Calculated properties

When an extra Hf atom in amorphous Zr41Si11N48 (relaxed from the largest voids, mean over sites) is calculated with PBEsol on r2SCAN geometries (remark: the same calculation in r2SCAN missed its lab check; a learned potential made the glass; single hops understate the barrier to diffusion), the minimum migration energy for one hop is 1.56 eV.

We ran PBEsol on r2SCAN geometries on interstitially incorporated Zn in amorphous Ta4N (geometry-optimized from the largest cavities, site average) (remark: the same calculation in r2SCAN missed its lab check; a learned potential made the glass; single hops understate the barrier to diffusion) and found that its minimum migration energy for one hop is 2.39 eV and its transition-state solution energy for the easiest hop, relative to bulk zinc is 2.17 eV.

We ran PBEsol on r2SCAN geometries on interstitially incorporated Pt in amorphous Ru50Ta50 (geometry-optimized from the largest cavities, site average) (remark: the same calculation in r2SCAN missed its lab check; a learned potential made the glass; single hops understate the barrier to diffusion) and found that its minimum migration energy for one hop is 1.46 eV.

When interstitially incorporated V in amorphous Ni55W45 (geometry-optimized from the largest cavities, site average) is calculated with r2SCAN meta-GGA (remark: this method missed its lab check; a learned potential made the glass; single hops understate the barrier to diffusion), the minimum migration energy for one hop is 2.44 eV.

We ran RPBE on r2SCAN geometries on interstitially incorporated P in amorphous Ru50Ti50 (geometry-optimized from the largest cavities, site average) (remark: the same calculation in r2SCAN missed its lab check; a learned potential made the glass; the glass settled further at some sites; single hops understate the barrier to diffusion) and found that its minimum migration energy for one hop is 0.89 eV.

When interstitially incorporated Bi in amorphous Ru70Ta30 (geometry-optimized from the largest cavities, site average) is calculated with r2SCAN meta-GGA (remark: this method missed its lab check; a learned potential made the glass; single hops understate the barrier to diffusion), the minimum migration energy for one hop is 1.66 eV.

When an extra Pd atom in amorphous Cu50Ta50 (relaxed from the largest voids, mean over sites) is calculated with r2SCAN meta-GGA (remark: this method missed its lab check; a learned potential made the glass; single hops understate the barrier to diffusion), the minimum migration energy for one hop is 1.36 eV.

We ran r2SCAN meta-GGA on interstitially incorporated B in amorphous W64B20N16 (geometry-optimized from the largest cavities, site average) (remark: this method missed its lab check; a learned potential made the glass; the glass settled further at some sites; single hops understate the barrier to diffusion) and found that its minimum migration energy for one hop is 1.31 eV and its transition-state solution energy for the easiest hop, relative to bulk boron is 1.07 eV.

We ran RPBE on r2SCAN geometries on an extra Nb atom in amorphous Cu50Ta50 (relaxed from the largest voids, mean over sites) (remark: the same calculation in r2SCAN missed its lab check; a learned potential made the glass; some hops end in hardly any well; single hops understate the barrier to diffusion) and found that its minimum migration energy for one hop is 1.24 eV.

When an extra Au atom in amorphous Ni60Nb40 (relaxed from the largest voids, mean over sites) is calculated with r2SCAN meta-GGA (remark: this method missed its lab check; a learned potential made the glass; single hops understate the barrier to diffusion), the minimum migration energy for one hop is 1.16 eV.

We ran r2SCAN meta-GGA on interstitially incorporated Sb in amorphous Ta40W35Si25 (geometry-optimized from the largest cavities, site average) (remark: this method missed its lab check; a learned potential made the glass; single hops understate the barrier to diffusion) and found that its minimum migration energy for one hop is 1.89 eV.

We ran PBEsol on r2SCAN geometries on interstitially incorporated Sb in amorphous Ti42Si8N50 (geometry-optimized from the largest cavities, site average) (remark: the same calculation in r2SCAN missed its lab check; a learned potential made the glass; the glass settled further at some sites; single hops understate the barrier to diffusion) and found that its minimum migration energy for one hop is 2.32 eV and its transition-state solution energy for the easiest hop, relative to bulk antimony is 2.43 eV.